First-principles data

Within PBE0-D3(BJ) on r²SCAN+rVV10 geometries, the reaction Ti-O + H2 → Ti-H + H-O of one molecule with one Ti-O bond in non-crystalline SrTiO3 (at one 1.84 Å bond picked for a low product, with the attacked Ti bonded to 5 O, and the leaving O to 1 Ti and 4 Sr at angles of 89°, 95°, 105° and 159° to the bond) (remark: the same calculation in r2SCAN+rVV10 missed its lab check on reaction energies; a learned potential made the glass; other bonds change too; the search is unsure in glasses with a metal; reducing the cations instead may be far more favourable; the attacked bond doesn't fully break) is found to have a reaction energy (from the free gas and the empty glass, negative if favourable) of -0.10 eV.
the elementary step AlHF2* + * → AlF2* + H* on Pt(111) was studied in rev-vdW-DF2 (remark: this method puts whole depositions too far uphill), where its reaction energy (each species adsorbed separately) equals -1.68 eV.
the reaction CH3C(O)CHCCH2* → CH3CCHCCH2* + O* on Al/Cu-terminated η2-CuAl(001) (axes b < c < a) was studied in r²SCAN+rVV10//rev-vdW-DF2 (remark: not checked against measurements), where its reaction energy (each species adsorbed separately) equals -0.15 eV.
The reaction Al-O + H2S → Al-SH + H-O of one molecule with one Al-O bond in amorphous LaAlO3 (at one 1.78 Å bond picked as typical, with the attacked Al bonded to 4 O, and the leaving O to 2 Al and 2 La at angles of 95°, 100° and 135° to the bond) was studied in PBE0-D3(BJ) on r²SCAN+rVV10 geometries (remark: the same calculation in r2SCAN+rVV10 missed its lab check on reaction energies; a learned potential made the glass; other bonds change too; the search is unsure in glasses with a metal; the molecule falls apart with no barrier; includes a lasting rearrangement of the glass), where its reaction energy (from the free gas and the empty glass, negative if favourable) equals 2.03 eV.
Within RPBE//rev-vdW-DF2, the reaction SiH* → H* + Si* on Si-terminated Mo3Si(110) precovered with 5.9 O per nm² (1.35 nm² cell) (remark: not checked against measurements) is found to have a reaction energy (each species adsorbed separately) of 0.22 eV.
Within r²SCAN+rVV10//rev-vdW-DF2, the elementary step CFO* + * → CF* + O* on Ir(100) (remark: not checked against measurements) is found to have a reaction energy (each species adsorbed separately) of -0.07 eV.
The reaction O-H* + O-B(OEt)2* → (O)2B(OEt)* + EtOH (later ligand exchange; following O-H* + B(OEt)3 → O-B(OEt)2* + EtOH; the grafted B is bonded to one O of the surface) on OH-terminated amorphous SiO2 (4.1 OH nm⁻²) (1.45 nm² surface cell) was studied in HSE06-D3(BJ)//r²SCAN+rVV10 (remark: not checked against measurements; one patch of a glass that a learned potential made), where its reaction energy (to the separated products) equals 1.01 eV, its reaction energy (to the adsorbed products, before desorption) equals 0.70 eV and its desorption energy of the gaseous product equals 0.32 eV.
Within r²SCAN+rVV10, the reaction Si-O + H2S → Si-SH + H-O of one molecule with one Si-O bond in PSG with a 1:8 P:Si atomic ratio (modeled as Si32P4O74) (attack on Si bonded to 4 O, cleaving one 1.63 Å bond to O that bridges 2 Si at 137°, site chosen for low product energy) (remark: this method missed its lab check on reaction energies; the glass is a bond-switching model) is found to have a reaction energy (from the free gas and the empty glass, negative if favourable) of 0.07 eV.
the reaction Rh(cod)* → Rh(cyclo[CH2CH2CHCHCH2CHCHCH])* + H* on Rh(100) (cod: 1,5-cyclooctadiene) was studied in optB88-vdW//rev-vdW-DF2 (remark: this method puts whole depositions too far uphill), where its reaction energy (each species adsorbed separately) equals 0.23 eV.
SiH3CH2CHCH2* → CH2CHCH2* + SiH3* on the Ni/Si-terminated NiSi(010) surface (b < a < c) was studied in optB88-vdW//rev-vdW-DF2 (remark: not checked against measurements; a pose with a barely broken bond is lower), where its reaction energy (each species adsorbed separately) equals 0.32 eV.
Within optB88-vdW//rev-vdW-DF2, the Al(CH3)F* → AlF* + CH3* step on Al-terminated D0₂₃ ZrAl3(110) (remark: this method puts whole depositions too far uphill) is found to have a reaction energy (each species adsorbed separately) of 0.62 eV.
the reaction Cu(acac)2* + H* → Cu(acac)* + Hacac* on Al-terminated θ-CuAl2(001) (Hacac: acetylacetone (enol), acac: acetylacetonate) was studied in r²SCAN+rVV10//rev-vdW-DF2 (remark: this method puts whole depositions too far uphill; the surface itself rearranges), where its reaction energy (each species adsorbed separately) equals -0.49 eV.
the step HCl* → Cl* + H* on the Si-terminated NiSi2(111) surface with a Cl precoverage of 5.2 nm⁻² (1.15 nm² surface supercell) was studied in r²SCAN+rVV10//rev-vdW-DF2 (remark: not checked against measurements), where its reaction energy (each species adsorbed separately) equals -1.14 eV.
*SiHF → *SiH + *F on the Si/Ti-terminated Ti5Si3(0001) facet was studied in r²SCAN+rVV10//rev-vdW-DF2 (remark: not checked against measurements; run without spin, with rev-vdW-DF2's change with spin added; the program warned about an electronic state), where its reaction energy (each species adsorbed separately) equals -1.00 eV.
the reaction CH2NH* → CH2N* + H* on Al-terminated Ni2Al3(10-11) was studied in rev-vdW-DF2 (remark: not checked against measurements), where its reaction energy (each species adsorbed separately) equals -0.05 eV.
Within rev-vdW-DF2//r²SCAN+rVV10, the etch step *Al + *NH2 + HBr(g) → *Al-Br + NH3(g) (HBr turning NH2 into NH3; once the site has reacted with 2 HBr) on pristine AlN(10-10) (0.93 nm² supercell) (remark: not checked against measurements; other bonds change too) is found to have a reaction energy (from the separated reactants to the separated products, at the best site found) of 0.54 eV.